DFT results

formula	space group	system	method	remark	bulk modulus B_0 [GPa]	measured
AlAu₂Mn	Pmmm, orthorhombic	-	MACE-MPA-0 (machine-learned potential)	doubtful: it relaxed to a cell whose proportions differ from the given one's by over 8%	125	-
SnHgCu₂Se₄	I4̄, tetragonal	-	PET-MAD-S 1.6 (machine-learned potential)	-	57	-
Pt5NiCu4	P4/mmm	-	EAM (force field)	-	198	-
HoSb₂O₄Cl	P4/mmm, tetragonal	-	SevenNet-0 (machine-learned potential)	-	72	-
FeTi2Si2	Immm	-	PET-OMat-S (machine-learned potential)	-	162	-
Au₃V	Pm3̄m, cubic	-	vdW-DF-C09	-	166	-
Mg3ZnHf4Co6	Pm	-	PET-OMat-S (machine-learned potential)	-	109	-
VRbS₂O₈	C2/m, monoclinic	-	PET-OMat-S (machine-learned potential)	-	32	-
Pb₄Ni₃Pt₂	P3m1, trigonal	constrained to the Pt₂Ni₃Sn₄ lattice	r²SCAN	-	175	-
Cd₃Se₂Te	P3̄m1, trigonal	-	r2SCAN+rVV10	-	67	-
MgAgAlSe3	Cc	-	SevenNet-l3i5+D3(BJ) (machine-learned potential)	-	53	-
Ca5Pt4	C2/m	-	SevenNet-0 (machine-learned potential)	-	58	-
Cs2NiBrCl5	I4mm	-	PET-OMat-S (machine-learned potential)	-	11	-
Cd₂BaCs₂Se₄	C2/m, monoclinic	-	SevenNet-0 (machine-learned potential)	-	14	-
Ca4SbS2Cl	I4/mmm	-	r²SCAN	-	46	-
CdTe	P6₄22, hexagonal	-	Stillinger-Weber (force field)	-	45	CdTe (F-43m): bulk modulus 42.9 GPa
VCoSr₂O₆	Fm3̄m, cubic	-	PET-MAD-S 1.6 (machine-learned potential)	-	185	-
SnMn₂Se₄	I4̄2m, tetragonal	-	GGA-PBEsol	-	28	-
Co₃Si	Cmcm, orthorhombic	-	PET-OMat-S (machine-learned potential)	-	208	-
BiTlCuCs	R3m, rhombohedral	-	MACE-MPA-0 (machine-learned potential)	-	18	-
Zn₂BaP₂	P3̄m1, trigonal	-	BEEF-vdW	-	57	-
InZnTi	P6₃/mmc, hexagonal	-	MACE-MPA-0 (machine-learned potential)	-	79	-
Ga₄Ta₂Sc	I4/mmm, tetragonal	constrained to the ScV₂Ga₄ lattice	GGA-PBEsol	-	217	-
Cs₂H₂Te	C2/c, monoclinic	-	HSE06	-	11	-